MgZnPtO4 (space group Imma, No. 74); r²SCAN; ion-clamped dielectric constant 4.88; ionic dielectric constant ε_ion 4.55; n 2.21; birefringence magnitude 0.328; normal-incidence reflectance below the band gap 0.142; optical polarizability 10.3 Å³ per formula unit
BiMo2O7(O3) (space group P2_1/m, No. 11); r²SCAN+rVV10 and HSE06 (remark: has imaginary modes); ion-clamped dielectric constant 4.05; n 2.01; birefringence magnitude 0.269; normal-incidence reflectance below the band gap 0.113; optical polarizability 22.0 Å³ per formula unit; highest polar longitudinal optical phonon frequency 1083 cm^-1
Zn2MnPd2O8 (space group C2/m); r²SCAN and HSE06; ion-clamped dielectric constant 6.33; ionic dielectric constant ε_ion 6.54; n 2.52; birefringence magnitude 0.561; normal-incidence reflectance below the band gap 0.186; optical polarizability 21.6 Å³ per formula unit
Ba5Nb2O9(O2) (space group C2/c, No. 15); HSE; ion-clamped dielectric constant 3.83; n 1.96; birefringence magnitude 0.036; normal-incidence reflectance below the band gap 0.105; optical polarizability 33.8 Å³ per formula unit
K2AlF5 (potassium pentafluoroaluminate) (space group P4/mmm, No. 123); HSE; ion-clamped dielectric constant 1.78; n 1.33; birefringence magnitude 0.022; normal-incidence reflectance below the band gap 0.021; optical polarizability 6.34 Å³ per formula unit
BaYFe2O5 (space group P4/mmm, No. 123); r²SCAN+U and PBEsol+U (remark: has imaginary modes); ion-clamped dielectric constant 11.8; n 3.43; birefringence magnitude 1.896; normal-incidence reflectance below the band gap 0.301; optical polarizability 21.5 Å³ per formula unit; highest polar longitudinal optical phonon frequency 629 cm^-1
Ca2Sb (space group I4/mmm); HSE; ion-clamped dielectric constant 10.9; n 3.31; birefringence magnitude 0.070; normal-incidence reflectance below the band gap 0.287; optical polarizability 17.1 Å³ per formula unit
Cs2KMn(CN)6 (space group P2_1/c, No. 14); r²SCAN and HSE06; ion-clamped dielectric constant 2.31; ionic dielectric constant ε_ion 2.96; n 1.52; birefringence magnitude 0.018; normal-incidence reflectance below the band gap 0.043; optical polarizability 25.7 Å³ per formula unit
Ba2YCr3O7 (space group Pmmm); r²SCAN+U and HSE06; ion-clamped dielectric constant 5.66; ionic dielectric constant ε_ion 13.4; n 2.38; birefringence magnitude 0.383; normal-incidence reflectance below the band gap 0.166; optical polarizability 25.4 Å³ per formula unit
BaSrMgWO6 (space group F-43m, No. 216); HSE; ion-clamped dielectric constant 3.97; n 1.99; birefringence magnitude 0.000; normal-incidence reflectance below the band gap 0.110; optical polarizability 15.3 Å³ per formula unit
Mg2InTaO6 (space group R3, No. 146); r²SCAN; ion-clamped dielectric constant 3.96; ionic dielectric constant ε_ion 11.2; n 1.99; birefringence magnitude 0.026; normal-incidence reflectance below the band gap 0.110; optical polarizability 13.3 Å³ per formula unit
Ba3SeF3 (space group R-3, No. 148); r²SCAN and r²SCAN+rVV10; ion-clamped dielectric constant 5.20; ionic dielectric constant ε_ion 6.39; n 2.28; birefringence magnitude 0.005; normal-incidence reflectance below the band gap 0.152; optical polarizability 26.8 Å³ per formula unit
ZrO2 (zirconium dioxide) (space group Pnma, No. 62); r²SCAN; ion-clamped dielectric constant 4.69; ionic dielectric constant ε_ion 12.6; n 2.16; birefringence magnitude 0.083; normal-incidence reflectance below the band gap 0.135; optical polarizability 4.72 Å³ per formula unit [measured: ZrO2 (phase not stated): refractive index = 2.2 (mean index), size of the birefringence = 0.07; ZrO2 (tetragonal, P42/nmc): electronic permittivity = 4.9 (orientation average)]
Hg2O(NO3) (space group P21/c); r²SCAN and r²SCAN+rVV10; ion-clamped dielectric constant 4.38; ionic dielectric constant ε_ion 5.39; n 2.09; birefringence magnitude 0.416; normal-incidence reflectance below the band gap 0.125; optical polarizability 13.0 Å³ per formula unit
TaNb(PO4)3 (space group R3c, No. 161); r²SCAN and HSE06 (remark: has imaginary modes); ion-clamped dielectric constant 3.07; n 1.75; birefringence magnitude 0.019; normal-incidence reflectance below the band gap 0.075; optical polarizability 23.9 Å³ per formula unit; highest polar longitudinal optical phonon frequency 1240 cm^-1
C6H14AgClN2O4 (space group P2_1/m, No. 11); r²SCAN and r²SCAN+rVV10; ion-clamped dielectric constant 2.65; ionic dielectric constant ε_ion 1.81; n 1.63; birefringence magnitude 0.029; normal-incidence reflectance below the band gap 0.057; optical polarizability 20.4 Å³ per formula unit